DFT results

Compound; System; Method; Mean length of the stretching bonds [Å]
OH-terminated α-cristobalite SiO2(101) with 4.9 single Si-OH groups per nm²; "band of the antisymmetric Mo-Cl stretch of Cl bonded to Mo (the higher in wavenumber of 2 such; one mode per cell) at the reacting site before the step O-MoCl4* + AlEt3 → O-MoEtCl3* + AlEt2Cl (earlier: MoCl5 binds at O-H and loses Cl as HCl), cell area 1.6 nm²"; rev-vdW-DF2; 2.254